Computed values

lithium gallium telluride in No. 156 was studied in WC, where its average DOS within approximately ±0.2 eV of the Fermi level equals 0.261 states/eV per atom and its mean Fermi speed equals 3.697 10⁵ m/s.

NbWSe2Te2 in No. 156 was studied in vdW-DF, where its average DOS within approximately ±0.2 eV of the Fermi level equals 0.605 states/eV per atom.

CoAlSi in P21/m (at 6 GPa) was studied in r²SCAN, where its average DOS within approximately ±0.2 eV of the Fermi level equals 0.441 states/eV per atom.

HfZrCN in No. 109 was studied in optB88-vdW, where its average DOS within approximately ±0.2 eV of the Fermi level equals 0.238 states/eV per atom.

Within r²SCAN, Ta2W3Mn in No. 166 (cell parameters taken from Ta2V3Mn) is found to have an average DOS within approximately ±0.2 eV of the Fermi level of 1.111 states/eV per atom.

Within PBEsol, VTi3C2Si2 in Pmm2 is found to have an average DOS within approximately ±0.2 eV of the Fermi level of 0.626 states/eV per atom.

HfCu2Zn in No. 123 was studied in r²SCAN, where its average DOS within approximately ±0.2 eV of the Fermi level equals 0.767 states/eV per atom, its free-carrier plasma energy averaged over all directions equals 6.095 eV, its Drude ħω_p (ab-plane component) equals 5.555 eV, its c-axis unscreened plasma energy equals 7.052 eV, its ρ_0λ averaged over transport directions equals 7.544 10⁻¹⁶ Ω m² and its basal-plane ρλ equals 8.709 10⁻¹⁶ Ω m².

Within optB86b-vdW, TaNi4Cu in No. 216 is found to have an average DOS within approximately ±0.2 eV of the Fermi level of 0.684 states/eV per atom.